Simulation summary

Calculations on an O atom (bonded to 1 In and 3 Ga; 3.30 Å from the defect) at an O vacancy (charge 0; the missing O was bonded to 1 In and 2 Ga; nearest metals In at 1.6 Å, Ga at 1.7 Å, Ga at 2.1 Å, Ga at 3.5 Å and Ga at 3.7 Å) in amorphous 1:2:1 indium-gallium-zinc oxide with r2SCAN (remark: not checked against measurements; a learned potential made the glass; with the core hole its sign may differ) yield an initial-state O 1s core-level shift (CLS) from the mean O binding energy in the defect-free film of -0.10 eV and an O 1s binding energy shift in the initial-state approximation, relative to the same atom without the defect of -0.05 eV.
With r2SCAN+rVV10, we obtain for a C atom (bonded to N and 2 C; one of 2 alike) of intact adsorbed benzotriazole on a-HfO2 (6.7 OH/nm²) (surface coverage 0.84 nm⁻²) (remark: one small patch, and a learned potential made the glass) a bonded C–N distance of 1.37 Å, a shortest C–C bond length of 1.40 Å, a d_max(C–C) of 1.41 Å and a height z (z = 0 at the top heavy atom of the adsorbate-free surface) of -0.8 Å.
With ωB97M-V//r2SCAN+rVV10, we obtain for the reaction O-H* + MoO2Cl2 → O-MoO2Cl* + HCl at a full inhibitor layer of HCOOH (bound by HCOOH + OH* → CHO2* + H2O; 4.5 per nm²) on a-Al2O3 (7.2 OH/nm²) (surface cell area 1.11 nm²) (remark: not checked against measurements; one patch of a glass that a learned potential made; the slab has a lower form) a reaction energy from the separated reactants to the adsorbed products of 0.34 eV and an energy of the separated products relative to the separated reactants of 0.20 eV.
With r2SCAN, we obtain for vacancy-mediated Cu diffusion in titanium nitride (space group Fm-3m) (substitutional on the N site, paired with a N vacancy, chemical potentials limited by the elemental phases or spontaneous vacancy formation, competing compounds neglected) (remark: this method missed its lab check; diffusion in real samples may be far faster) an Ea for diffusion, equilibrium cv, Ti-rich of 2.87 eV and an Ea for diffusion, equilibrium cv, N-rich of 5.08 eV.
With transition-state theory on r2SCAN+rVV10, we obtain for one H2O molecule in Ta2O5 glass (bottleneck of one cell, ring = 7 Ta + 7 O, d(bottleneck center–nearest atom) = 1.98 Å in the unperturbed host, guest–host d_min = 1.80 Å for H···O) (remark: not checked against measurements; a learned potential made the glass; bonds of the glass change; for the intact gas, which may also react with the glass; one of the path's saddles is unconfirmed, so the barrier may be too low; a lower path may be missing; uncertain by an order of magnitude or more; a real film may be far more permeable) a log10 P at 200 °C for that cell (dilute-gas permeability P in mol/(m·s·Pa)) of -26.4 and a log10 P at 400 °C for that cell (dilute-gas permeability P in mol/(m·s·Pa)) of -23.1.
With rev-vdW-DF2, we obtain for Mo(cyclo[CCHCHCHCHCH])(CO)3 adsorbed on Mo(110) (remark: this method missed its lab check) a formation energy referenced to solid Mo and gas-phase CH4, H2O and H2 of 7.46 eV.
Calculations on gaseous Mn(CO) (name: carbonylmanganese) with PBE0-D3(BJ)//ωB97X-D3(BJ) yield a first adiabatic ionization energy of 6.60 eV.
With ωB97M-V//ωB97X-D3(BJ), we obtain for gas-phase fragmentation of the CCl2I2⁻ anion to CClI2⁻ and atomic chlorine (remark: not checked against measurements) a reaction energy for dissociation at 0 K of 2.40 eV.
Calculations on Lu5Ge3 (space group P63/mcm) (r2SCAN structure) with r2SCAN + SOC yield a ballistic-limit conductance per cross-sectional area, current crossing the (0001) plane of 0.221 ×10¹⁵ S/m², a ballistic-limit conductance per cross-sectional area, current crossing the (10-10) plane of 0.171 ×10¹⁵ S/m², a ballistic-limit conductance per cross-sectional area, current crossing the (11-20) plane of 0.172 ×10¹⁵ S/m² and a ballistic-limit conductance per cross-sectional area, current crossing the (10-11) plane of 0.204 ×10¹⁵ S/m².
With r2SCAN, we obtain for a Zn atom (neighbours O at 1.90, 2.02, 2.03, 2.15 and 2.35 Å; nearest metal Zn at 2.72 Å; 3.85 Å from the defect) at interstitial H (charge 0; as H on metal; nearest metals Zn at 1.7 Å, Ga at 2.2 Å, Zn at 2.8 Å, Ga at 2.8 Å and Ga at 3.0 Å) in InGaZnO4 in the amorphous phase (remark: a learned potential made the glass; the isotropic part lacks core polarization; this form is never the stable one in HSE06) an A_iso(⁶⁷Zn) of -6.3 MHz, a principal ⁶⁷Zn hyperfine coupling constant of smallest magnitude of -5.5 MHz, a ⁶⁷Zn hyperfine tensor eigenvalue of second-largest magnitude of -6.1 MHz and a ⁶⁷Zn hyperfine principal value (largest in magnitude) of -7.3 MHz.
Calculations on the reaction [C6H6N]* + TiCl4 → Cl* + [C6H6N]TiCl3 at a full inhibitor layer of aniline (bound by aniline + OH* → C6H6N* + H2O; 2.7 per nm²), less one molecule per cell, on amorphous TiO2 with 4.1 OH per nm² (1.46 nm² cell) with HSE06-D3(BJ)//r2SCAN+rVV10 (remark: not checked against measurements; one patch of a glass that a learned potential made) yield an energy of the separated products relative to the separated reactants of 0.03 eV.
With r2SCAN, we obtain for Mo in an interstitial position in ferroelectric lithium niobate a Bader charge of the Mo atom in charge state 0 of 1.42 e.
Calculations on interstitial F in wurtzite BeO (space group P63mc) (charge -1, no free-carrier scattering, 1e20 defects/cm³, averaged over directions) with PBEsol (partly with r2SCAN force constants) + T-matrix and Boltzmann transport (remark: the same calculation in r2SCAN missed its lab check on dopants that give free carriers; the defect's scattering is probably a little low) yield a loss of lattice thermal conductivity (LTC) at 300 K of 59 % and an extra thermal resistivity at T = 300 K of 4.0 m K/kW.
Calculations on a Ga atom (bonded to 5 O at 1.90 to 1.99 Å) in amorphous 2:1:1 indium-gallium-zinc oxide (undefected host, quenched structure no. 2) with r2SCAN with semicore states (remark: such values missed their lab check; a learned potential made the glass) yield a gallium-71 quadrupolar coupling C_Q of 12.0 MHz.
With scalar-relativistic r2SCAN, we obtain for an isolated pair of neutral Fe and I atoms (lowest electronic state found, spin-unrestricted) an expectation value of the total spin-squared operator S² at r = 0.7 Å of 0.75, an expectation value of the total spin-squared operator S² at r = 0.8 Å of 0.76, an expectation value of the total spin-squared operator S² at r = 0.9 Å of 0.76, an expectation value of the total spin-squared operator S² at r = 1 Å of 0.75, an expectation value of the total spin-squared operator S² at r = 1.1 Å of 0.76 and an expectation value of the total spin-squared operator S² at r = 1.2 Å of 3.76.
Calculations on a freestanding 0.5 nm (100) film of niobium phosphide (space group I41md) (3 ML, T = 300 K, I ∥ [010]) with RPBE on rescaled r2SCAN geometries (remark: not checked against measurements; functionals differ widely on its moments) yield a width-normalized ballistic conductance of 3.24 G₀/nm, a G_ballistic/A of 0.497 ×10¹⁵ S/m², a bulk-normalized ballistic conductance per area of 8.01, a σ/σ_bulk (same constant τ) of 3.56 and a majority-spin ballistic conductance fraction G_maj/(G_maj + G_min) of 74 %.
Calculations on an adlayer of atomic C on Si-terminated IrSi(011) (axes b < a < c) (supercell area of 1.57 nm²) with optB88-vdW//rev-vdW-DF2 (remark: not checked against measurements; the surface itself rearranges; at best metastable in rev-vdW-DF2) yield an average formation energy per adsorbate at a coverage of 10.2 nm⁻², relative to gas-phase CH4 and H2 of 2.89 eV, an average formation energy per adsorbate at a coverage of 10.8 nm⁻², relative to gas-phase CH4 and H2 of 2.91 eV and an average formation energy per adsorbate at a coverage of 11.4 nm⁻², relative to gas-phase CH4 and H2 of 2.96 eV.
With rev-vdW-DF2, we obtain for PF_ads on ruthenium (0001) (remark: this method missed its lab check) a formation energy (gas-phase references: HF, PH3, H2) of -2.69 eV.
Calculations on the removal of one surface atom as LaCl3(g) on hydroxylated h-La2O3(0001) (rearranged, surface OH) after OH → Cl substitution at 2.5 nm⁻² (1.20 nm² supercell) with RPBE//r2SCAN+rVV10 (remark: not checked against measurements; an upper bound) yield a minimum removal energy over the sites sampled, any ligands coming from the surface of 4.17 eV.
With r2SCAN + SOC + Boltzmann transport with a constant relaxation time, we obtain for HfRh (space group Pm-3m) (r2SCAN structure) (remark: the same calculation in r2SCAN missed its lab check on Hall coefficients for a constant mean free path; the lattice has imaginary phonons at 295 K in one or more functionals) a weak-field ordinary Hall coefficient at 295 K of -0.522 ×10⁻¹⁰ m³/C.
Calculations on the reaction RuO4 → RuO3* + O* at a full inhibitor layer of butylphosphonic acid (bound by BuPO3H2 → PC4H10O3* + ½ H2; 5.4 per nm²), less one molecule per cell, on Cu (111), bare (surface cell area 1.48 nm²) with r2SCAN+rVV10 (remark: not checked against measurements; the inhibitors move aside, over an unknown barrier; the reference layer relaxed to a lower form) yield a reaction energy from the separated reactants to the adsorbed products of -1.80 eV.
With PBE0-D3(BJ), we obtain for the gas-phase reaction Si(NMe2)3(NiPr2) → Si(NHiPr)(NMe2)3 + propene (remark: not checked against measurements) a ΔH‡ (298 K), one step of 285.7 kJ/mol and a single-step entropy of the transition state relative to the reactants at 298 K and 1 bar of -6 J/(mol K).
Calculations on tetragonal (P42/nmc) HfO2 with Si on 3.12% of the cation sites and uncompensated vacancies on 3.12% of the O sites (stress-free, one quasi-random Hf31SiO62 cell) with r2SCAN+rVV10 (remark: the cell is held, and may deform if free) yield an average Born effective charge of Si of 3.71 e, an average Born effective charge of Hf of 5.17 e and an average Born effective charge of O of -2.65 e.
With ωB97M-V//ωB97X-D3(BJ), we obtain for the gas-phase dissociation ZrCpBr⁺ → ZrBr + Cp⁺ (remark: not checked against measurements; a ground state's spin is unsure) a reaction energy for dissociation at 0 K of 7.09 eV.
With LAK, we obtain for Ta3Be2 (space group P4/mbm) (r2SCAN structure) a ρ₀λ product along a (constant mean free path approximation) of 12.0 ×10⁻¹⁶ Ω m², a product of bulk resistivity and electron mean free path for current along c, with constant mean free path of 6.67 ×10⁻¹⁶ Ω m² and a ρ·λ (constant-MFP model, with ρ taken as 3/Tr σ) of 9.48 ×10⁻¹⁶ Ω m².
Calculations on a defect pair of a C atom occupying an O lattice site and a missing O atom in monoclinic zirconia (space group P21/c) (charge +1, spin 1/2, on the O site with 4 Zr at a mean 2.21 Å and the O site with 3 Zr at a mean 2.09 Å, about C1 symmetry, nucleus: Zr with 6 O at 2.07 to 2.24 Å and 1 C at 2.38 Å, 2.38 Å from the atom with the most spin) with PBEsol on HSE06 geometries (remark: this charge is never the stable one) yield a ⁹¹Zr nuclear quadrupole coupling constant (NQCC) of -20.9 MHz and a Voronoi atomic spin population ρ of 0.043 electrons.
Calculations on the 13 O atoms (those within 4 Å of the defect) at an O vacancy (charge +2; the missing O was bonded to 1 In and 2 Ga; nearest metals In at 1.9 Å, Ga at 2.0 Å, Ga at 2.1 Å, In at 3.3 Å and In at 3.4 Å) in amorphous In-Ga-O with In:Ga = 1:2 with r2SCAN (remark: not checked against measurements; a learned potential made the glass; includes a lasting rearrangement of the glass; without the cell's charged background, about 0.2 eV higher per unit of positive charge) yield a mean O 1s binding energy shift in the initial-state approximation, relative to the same atoms without the defect of 0.30 eV.
With RPBE ΔSCF on r2SCAN+rVV10 geometries, we obtain for an I atom (bonded to H, and to Co of the surface) of intact adsorbed HI on bare CoSi2(111), ending in a Si-Co-Si trilayer (coverage 0.91 per nm²) (remark: its lab check passed, but had no case like this; at best metastable, as a reacted form is lower) an I 3d5/2 core-electron binding energy (CEBE) from EF on a scale anchored to one measured line of 620.78 eV.
Calculations on HBr-induced splitting of MoO2(OH)-OMoO2OH (MoO3 model cluster) at its Mo–O bond under aqueous conditions (pathway with the new ligand coordinating to the metal first, 3 additional explicit waters, preformed etchant complex at 1 mol/L) with r2SCAN-D4/SMD//B3LYP-D4 (remark: this method missed its lab check; the vibrations don't confirm a saddle; the metal has fewer neighbors than in many solids, so may react far more easily than its film; the metal may hold too few waters; ωB97M-V's barriers on metals are below measured ones; forms with a further bridge, which can be much lower, were left out) yield an effective activation Gibbs energy at 25 °C (maximum rise above the lowest preceding minimum, reactants included) of 37.7 kJ/mol and a log10 of the pseudo-first-order Eyring rate constant per bond in s⁻¹ at 25 °C and 1 mol/L preassociated etchant of 6.2.
Calculations on single Ti atom on a suspended 1T-PtSe2 monolayer containing a single Pt vacancy (at its adsorption site for approach from above, sheet supercell of 47 atoms) with r2SCAN+rVV10 yield a highest occupied molecular orbital (HOMO) energy with respect to the vacuum on the atom's side of the sheet of -5.80 eV and an energy of the lowest unoccupied state referenced to the atom-side vacuum level of -4.54 eV.
Calculations on an O atom (bonded to 3 In; to 3 In and 1 Zn without the defect; 2.93 Å from the defect) at interstitial H (charge +1; as a hydroxyl; nearest metals Zn at 2.4 Å, In at 2.5 Å, Zn at 2.6 Å, In at 2.6 Å and In at 2.7 Å) in amorphous In-Zn oxide (In:Zn = 1:1) with LAK on r2SCAN geometries (remark: such values missed their lab check; a learned potential made the glass) yield a C_Q (e²qQ/h) of ¹⁷O of 3.81 MHz.
With transition-state theory on r2SCAN+rVV10, we obtain for the reaction Si-C + H2O → Si-OH + H-C of one molecule with one Si-C bond in silicon oxycarbide (amorphous, 9 at% C, 0 at% H, model formula Si42C10O64) (one 1.94 Å bond chosen for a low-energy saddle point, first shell 3 O + 1 C around the attacked Si and 4 Si around the leaving C, whose remaining bonds make angles of 106°, 110° and 114° with that bond) (remark: not checked against measurements; the glass is a bond-switching model; no tunnelling or back reaction) a common logarithm of the preexponential factor A in s⁻¹ (T = 25 °C, zero-point contribution included) of 12.0, a common logarithm of the rate constant in s⁻¹ at T = 400 °C, given a molecule neighboring the bond of 4.1, a base-10 logarithm of the per-bond reaction rate in s⁻¹ under equilibrium with the gas phase (p = 1 bar, T = 400 °C) of 1.1, a common logarithm of the preexponential factor A in s⁻¹ (T = 400 °C, zero-point contribution included) of 11.7, a common logarithm of the rate constant in s⁻¹ at T = 900 °C, given a molecule neighboring the bond of 7.2 and a base-10 logarithm of the per-bond reaction rate in s⁻¹ under equilibrium with the gas phase (p = 1 bar, T = 900 °C) of 2.8.